Crystal, Space group, Functional, Remark, Result
Na3La2ScSe6, C2/m, r2SCAN+rVV10, -, electron effective mass along [010] 0.59 m₀; electron effective mass me* at 9° to [101] 0.66 m₀; electron effective mass me* at 9° to [10−1] 1.0 m₀
Ba4In5, "P63/mmc, hexagonal", r2SCAN, -, minimum In–In interatomic distance 3.05 Å; minimum Ba–In interatomic distance 3.59 Å
Na2PbGeCl6, "R3, rhombohedral", HSE06, -, calculated direct band gap 4.24 eV; calculated band gap with SOC 3.55 eV; calculated SOC-corrected minimum direct gap 3.58 eV
PuSeBr, Pmmn, r2SCAN+rVV10 shifted to the HSE06 gap, -, "calculated absorption onset relative to the band gap 0.30 eV; absorption threshold for vertical transitions at α = 10 μm⁻¹ 3.10 eV; α at 589 nm (direct transitions only) 0.00 per μm; ideal solar cell efficiency η (thickness L = 0.5 μm, direct absorption) 8.8 %"
Sr5As2OS, "P4/mmm, tetragonal", r2SCAN+rVV10, -, elastic tensor component C11 111 GPa; elastic tensor component C12 17.0 GPa; elastic tensor component C13 24.0 GPa; elastic tensor component C33 106 GPa; elastic tensor component C44 29.3 GPa; elastic tensor component C66 29.1 GPa
La3Ir3Ga8, "Immm, orthorhombic", r2SCAN, -, interband imaginary permittivity ε″ at 0.5 eV 39; interband imaginary permittivity ε″ at 0.75 eV 30; interband imaginary permittivity ε″ at 1 eV 27; interband imaginary permittivity ε″ at 1.25 eV 26; interband imaginary permittivity ε″ at 1.5 eV 27; interband imaginary permittivity ε″ at 2 eV 25
Ag2MgMn2O6, R-3, r2SCAN+U, -, minimum Mn–O interatomic distance 1.91 Å; minimum Mg–O interatomic distance 2.04 Å; minimum Ag–O interatomic distance 2.50 Å
Ca2Bi3, "Pnna, orthorhombic", r2SCAN+rVV10, -, Fermi-level DOS projected onto Ca 3d orbitals (per eV per Ca atom) 0.11; Fermi-level DOS projected onto Bi 6s orbitals (per eV per Bi atom) 0.025; Fermi-level DOS projected onto Bi 6p orbitals (per eV per Bi atom) 0.29
Cs3Tm2BiTe6, "C2/m, monoclinic", r2SCAN+rVV10, 4f levels left out, calculated direct band gap 2.49 eV
MgCrO3, "P-1, triclinic", r2SCAN+U, -, Cr quadrupolar coupling constant CQ (absolute value) 24.8 MHz; frequency of the uppermost Cr NQR line 13.0 MHz
BaNi2Sn, "R-3m, rhombohedral", r2SCAN, -, shear modulus 26.8 GPa; modulus of elasticity in tension 70.9 GPa; Poisson ratio 0.32; theoretical density 6.67 g cm⁻³; bulk modulus −V(∂P/∂V) 62.1 GPa; AU 2.1
ScAg2, "I4/mmm, tetragonal", r2SCAN, -, worst-axis ρ0λ 17.4 ×10⁻¹⁶ Ω m²
δ-zinc dicyanoaurate(I), -, r2SCAN, -, electric field gradient Vzz at Zn -2.55 ×10²¹ V/m²; EFG asymmetry parameter η at the Zn site 0.22; Zn quadrupolar coupling constant CQ (absolute value) 7.54 MHz; frequency of the uppermost Zn NQR line 2.24 MHz
Ag4GeP10, "R3m, rhombohedral", r2SCAN, -, bulk modulus B0 69 GPa
Cu3GaSe4, "I-42m, tetragonal", r2SCAN, "metallic, and in good metals electrons carry most of the heat", Pugh's ductility index (B/G) 3.68; vl 4.19 km s⁻¹; transverse sound velocity 1.87 km s⁻¹; mean acoustic wave velocity 2.11 km s⁻¹; Debye temperature (ΘD) 228 K; minimum lattice thermal conductivity κ_min 0.58 W/m·K
Zr2CdIn, "Cmmm, orthorhombic", r2SCAN, -, small-sphere absorption in water over the 400–700 nm range 16 μm²/μm³; small-sphere absorption in water over the 700–1350 nm range 7.6 μm²/μm³
C7H6O4S, P21/c, r2SCAN+rVV10, -, "2p orbital population per C atom (occupied states) 2.5; carbon 2p band centre (filled states only, valence band top at zero) -4.69 eV; 1s orbital population per H atom (occupied states) 0.6; hydrogen 1s band centre (filled states only, valence band top at zero) -5.39 eV; 2p orbital population per O atom (occupied states) 4.5; oxygen 2p band centre (filled states only, valence band top at zero) -3.57 eV"
BaPt, Cmcm, r2SCAN, -, L* 72; colour parameter a* -2; b* value 0.00; C* (CIELAB color) 2
Ca2Ag5Al4, "Fmmm, orthorhombic", r2SCAN, -, L* 83; colour parameter a* -3; b* value 7; C* (CIELAB color) 8
Cs5CdNi4F15, "P63/mmc, hexagonal", r2SCAN+U, -, calculated direct band gap 4.96 eV
Pd5Te, "C2/m, monoclinic", r2SCAN, -, average imaginary part of the interband relative permittivity (800–2500 nm) 37
HfNb3C2As2, "P3m1, trigonal", r2SCAN, -, energy width ΔE of the hyperbolic window 0.00 eV; average imaginary part of the interband relative permittivity (800–2500 nm) 32
C18H20Cd2N10O12, "P-1, triclinic", r2SCAN+rVV10, -, mh at 27° to [100] 2.5 m₀; hole effective mass at 23° from the b axis 13 m₀; hole mass mh at 3 degrees from [1−11] 23 m₀
Mg2OsH6, "Fm-3m, cubic", r2SCAN, -, energy offset between the first and second valence bands 0.00 eV
MoPd5Ag2, "I4/mmm, tetragonal", r2SCAN, -, avg. Bader vol. (Mo) 13.4 Å³; avg. Bader vol. (Pd) 15.7 Å³; avg. Bader vol. (Ag) 16.0 Å³
Ba4Pd3Ge, "Pmm2, orthorhombic", r2SCAN, -, electric field gradient Vzz at Ge -5.06 ×10²¹ V/m²; EFG asymmetry parameter η at the Ge site 0.56; Ge quadrupolar coupling constant CQ (absolute value) 24.0 MHz; frequency of the uppermost Ge NQR line 3.89 MHz
MnTh2N4, "I4/mmm, tetragonal", r2SCAN, -, conduction-band effective mass parallel to the ab plane 0.29 m₀; effective electron mass in the c direction 0.82 m₀
V2AuGa, P4/nmm, r2SCAN, -, electric field gradient Vzz at Ga -1.68 ×10²¹ V/m²; EFG asymmetry parameter η at the Ga site 0.00; Ga quadrupolar coupling constant CQ (absolute value) 6.95 MHz; frequency of the uppermost Ga NQR line 3.48 MHz
GaCrTe3, "P21/m, monoclinic", r2SCAN+rVV10, -, me* 1.60 m₀
Sc7SnS5, "Cmcm, orthorhombic", r2SCAN, -, D(EF) 0.74 per eV per atom
Ta2Rh3Pt3, "Pmmm, orthorhombic", r2SCAN, -, "unscreened plasma frequency 3.58 eV; square root of the mean-square Fermi velocity 3.88 ×10⁵ m/s; product of resistivity and mean free path 17.8 ×10⁻¹⁶ Ω m²; ωp,min 3.28 eV; largest principal value of ωp 3.76 eV; best-axis ρλ 16.3 ×10⁻¹⁶ Ω m²"
Zr2Ir6B, P4/mmm, r2SCAN, -, minimum Ir–B interatomic distance 2.04 Å; minimum Zr–Ir interatomic distance 2.78 Å